Formula & Symmetry & Case & Theory & Seebeck coefficient α (no doping, 600 K) [uV/K] \\
\hline
HfTeS & P2/m, No. 10 & temperature: 600 & a constant relaxation time in r2SCAN with spin-orbit coupling & -11 \\
tungsten disilicide (WSi$_2$) & C222, No. 21 & temperature: 600, bands: hse06 & Boltzmann transport at a constant relaxation time (r2SCAN's bands fitted to HSE06's, with spin-orbit coupling) & -60 \\